Task: estimate the r2SCAN and r2SCAN+rVV10 result for Pb2CdO2Cl2 (space group C2/m).
Answer: static dielectric constant ε0 15.1

Q: What does r2SCAN and r2SCAN+rVV10 give for RbAuSe (space group Cmcm)?
A: The static dielectric constant ε0 is 7.3.

Task: estimate the DFT-r2SCAN result for BaSb2B4O12 (space group C2/c).
Answer: static dielectric constant ε0 9.1

Q: What does r2SCAN+U and HSE06 give for β′-lithium nickel phosphate?
A: The static dielectric constant ε0 is 8.4.
When LiNiPO4 (Pnma) is measured, the static permittivity is 5.18 (ceramic, microwave frequency, sintered at 825 C, over 95% dense).

Task: estimate the DFT-r2SCAN result for Ag4(SO4)Te (space group P2_13).
Answer: static dielectric constant ε0 11.5

Task: estimate the DFT-r2SCAN result for terbium scandate (space group Pnma).
Answer: static dielectric constant ε0 24.5
Experimentally, TbScO3 (amorphous) has a static permittivity of 26 (thin film on Si, EOT plots).

Q: What does DFT-r2SCAN give for Ba2LaAg5S6 (space group C2/m)?
A: The static dielectric constant ε0 is 14.1.

Q: What does DFT-r2SCAN give for Bi2O2(SO4) (space group C2/c)?
A: The static dielectric constant ε0 is 39.7.